Calculated properties

r²SCAN predicts that the recoil ejection of H from the surface of initially bare Ge(100), with buckled dimers (p(2×2)), then modified (added HF: 1.6 per nm²) (kick along the outward normal to the H atom, which has 1 H-Ge bond to the surface and lies 0.15 Å below the highest atom, 1.28 nm² cell at 0 K) (remark: Bader's method divides the host's own bonds unreliably) has a mean Bader charge on the bonded Ge neighbors before the kick of 0.28 e.
HSE06 gives chlorine on the carbon site adjacent to vanadium on the silicon site in 4H-SiC (space group No. 186) (4H polytype, charge +1, spin 3/2, on the quasi-cubic site of C and the quasi-cubic site of Si, about Cs symmetry, nucleus: Si with 3 C at 1.83 to 1.84 Å, 1 Cl at 2.55 Å and 2 Si at 2.61 to 2.63 Å, 4.05 Å from the atom with the most spin) (remark: the isotropic part lacks core polarization) an isotropic HFCC of ²⁹Si of -41.9 MHz and an anisotropic ²⁹Si hyperfine constant b (A∥ = a + 2b) of -17.4 MHz.
r2SCAN ΔSCF on HSE06 geometries gives an In atom (bonded to 4 O at 2.12 to 2.16 Å and 1 S at 2.55 Å; bonded to the added S; 0.7 Å into the amorphous Al2O3 from the interface) at an O vacancy with added S (charge 0; 1.6 Å into the amorphous InGaZnO4 from the interface) in a stack of a-Al<sub>2</sub>O<sub>3</sub>/a-InGaZnO<sub>4</sub> stack (remark: atoms' shifts narrowly missed their lab check; one small model of the interface; the band offset between the layers probably has the wrong sign) an In 3d chemical shift from the average binding energy in the bulk-like region of the amorphous InGaZnO<sub>4</sub> in the absence of the defect of 0.14 eV.
RPBE//r2SCAN+rVV10 gives the reaction Pd(THF)* + 2 Cl* → Pd vacancy + PdCl2(THF)(g) at a top Pd atom (originally bonded to 4 Cl) on α-PdCl<sub>2</sub>(110) slab (1.55 nm² supercell) (remark: not checked against measurements; a state may be metastable) a desorption energy of the volatile etch product of 1.07 eV.
harmonic transition-state theory on rev-vdW-DF2 gives the reaction HCOOH* → HCOO* + H* on Ru(10-15) precovered with 0.6 cymene per nm² (1.69 nm² cell, cymene: p-cymene) (remark: this method missed its lab check on clean surfaces' barriers; the search may have missed a lower arrangement of the layer) a log10 of the reverse rate constant in s⁻¹ at 300 °C, per site at unit coverages of -1.9.
r2SCAN+rVV10 predicts that a single bismuth adatom at the B-type step edge, with its triangular microfacet, on copper (111) (remark: this method missed its lab check on barriers) has a terrace migration energy for hopping, upper terrace of 0.030 eV, a migration barrier along the step bottom, by hopping of 0.318 eV, a step-descent barrier by hopping, from the upper step edge of 0.638 eV, an ESB for a descending hop (descent transition state relative to terrace transition state) of 0.591 eV, a step-down diffusion barrier via atomic exchange, relative to the upper-edge site of 0.051 eV and an ES barrier for descent by exchange, E<sub>saddle</sub>(step) − E<sub>saddle</sub>(terrace) of 0.004 eV.
r2SCAN on HSE06 geometries predicts that the gallium-lanthanum pair (Ga<sub>Al</sub>–La<sub>Al</sub>) in α-Al<sub>2</sub>O<sub>3</sub> (charge +1, spin 1/2, about C1 symmetry, nucleus: Al with 6 O at 1.83 to 1.95 Å, 1.92 Å from the atom with the most spin) has a ²⁷Al quadrupolar coupling constant of 2.66 MHz and a local spin population from Voronoi analysis of 0.001 electrons.
CCSD(T)//ωB97X-D3(BJ) predicts that the gas-phase dissociative ionization e⁻ + Ti(OEt)2 → Ti(OEt)⁺ + OEt + 2 e⁻ (remark: not checked against measurements; a structure keeps a stray imaginary mode) has a thermodynamic energy threshold E<sub>thr</sub> at 0 K of 11.19 eV.